rev-vdW-DF2 with spin-orbit coupling predicts that the AbA–BcB–CaC–BcB stacking configuration of 4-layer MoS2 (stacking sequence read from the bottom up, capital letters denote anions) (remark: not checked against measurements) has a mean electrostatic potential at layer 2's atoms minus layer 1's (from the bottom) of -52.8 mV, a mean electrostatic potential at layer 3's atoms minus layer 2's (from the bottom) of -61.3 mV and a mean electrostatic potential at layer 4's atoms minus layer 3's (from the bottom) of 51.1 mV.
LDA gives the AbA BcB AbA BcB AbA polytype of 5-layer WS2 (stacking sequence read from the bottom up, capital letters denote anions) (remark: not checked against measurements) a mean electrostatic potential at layer 2's atoms minus layer 1's (from the bottom) of -65.6 mV, a mean electrostatic potential at layer 3's atoms minus layer 2's (from the bottom) of 76.6 mV, a mean electrostatic potential at layer 4's atoms minus layer 3's (from the bottom) of -76.6 mV and a mean electrostatic potential at layer 5's atoms minus layer 4's (from the bottom) of 65.6 mV.
HSE06 on r²SCAN+rVV10 geometries predicts that 3-layer MoSe2 with AbA BaB AbA stacking (stacking sequence read from the bottom up, capital letters denote anions) (remark: not checked against measurements) has a mean electrostatic potential at layer 2's atoms minus layer 1's (from the bottom) of 7.5 mV and a mean electrostatic potential at layer 3's atoms minus layer 2's (from the bottom) of -7.5 mV.
rev-vdW-DF2 with spin-orbit coupling predicts that a 5-layer stack of WSe2 in AbA BcB CbC AcA CaC stacking (sites lettered from the bottom, anions in capitals) (remark: not checked against measurements) has a mean electrostatic potential at layer 2's atoms minus layer 1's (from the bottom) of -41.7 mV, a mean electrostatic potential at layer 3's atoms minus layer 2's (from the bottom) of 0.0 mV, a mean electrostatic potential at layer 4's atoms minus layer 3's (from the bottom) of 50.9 mV and a mean electrostatic potential at layer 5's atoms minus layer 4's (from the bottom) of -8.8 mV.
HSE06 on r²SCAN+rVV10 geometries predicts that a 4-layer stack of GaSe in AbbA BccB CaaC AbbA stacking (stacking sequence read from the bottom up, capital letters denote anions) (remark: not checked against measurements) has a mean electrostatic potential at layer 2's atoms minus layer 1's (from the bottom) of -7.4 mV, a mean electrostatic potential at layer 3's atoms minus layer 2's (from the bottom) of -15.6 mV and a mean electrostatic potential at layer 4's atoms minus layer 3's (from the bottom) of -23.8 mV.
rev-vdW-DF2 gives a 5-layer stack of BN in Ab Ba Ab Ba Ab stacking (stacking sequence read from the bottom up, capital letters denote anions) (remark: not checked against measurements) a mean electrostatic potential at layer 2's atoms minus layer 1's (from the bottom) of 28.6 mV, a mean electrostatic potential at layer 3's atoms minus layer 2's (from the bottom) of 1.6 mV, a mean electrostatic potential at layer 4's atoms minus layer 3's (from the bottom) of -1.6 mV and a mean electrostatic potential at layer 5's atoms minus layer 4's (from the bottom) of -28.6 mV.
rev-vdW-DF2 with spin-orbit coupling predicts that a 5-layer stack of InSe in AbbA BccB CaaC AbbA BccB stacking (stacking sequence read from the bottom up, capital letters denote anions) (remark: not checked against measurements) has a mean electrostatic potential at layer 2's atoms minus layer 1's (from the bottom) of 14.7 mV, a mean electrostatic potential at layer 3's atoms minus layer 2's (from the bottom) of -2.0 mV, a mean electrostatic potential at layer 4's atoms minus layer 3's (from the bottom) of -7.3 mV and a mean electrostatic potential at layer 5's atoms minus layer 4's (from the bottom) of -28.3 mV.
rev-vdW-DF2 with spin-orbit coupling predicts that the AbbA BccB CaaC polytype of 3-layer GaS (stacking sequence read from the bottom up, capital letters denote anions) (remark: not checked against measurements) has a mean electrostatic potential at layer 2's atoms minus layer 1's (from the bottom) of -9.6 mV and a mean electrostatic potential at layer 3's atoms minus layer 2's (from the bottom) of -22.9 mV.
rev-vdW-DF2 gives a 4-layer stack of H-MoTe2 in AbA BcB AbA BcB stacking (sites lettered from the bottom, anions in capitals) (remark: not checked against measurements) a mean electrostatic potential at layer 2's atoms minus layer 1's (from the bottom) of -43.3 mV, a mean electrostatic potential at layer 3's atoms minus layer 2's (from the bottom) of 51.0 mV and a mean electrostatic potential at layer 4's atoms minus layer 3's (from the bottom) of -62.6 mV.